Calculated properties

the study of adsorption in HSE06 (starting from r2SCAN's structures) gives the (201) face of Y-Au compound YAu3 (#59) a HSE06 ΔE_ads(O) of 0.64 eV. DFT (r2SCAN) predicts that the (001) Mg4Cd3Se2S5 surface (#119) has a valence band maximum below the vacuum level of 5.67 eV. DFT (r2SCAN) predicts that Ti6N5 (P63/mcm) has a mean atomic volume of 10.4 Å^3/atom. DFT (r2SCAN) predicts that Ni2RuWRe2O11F (P-1) has a bulk modulus B_0 of 195 GPa.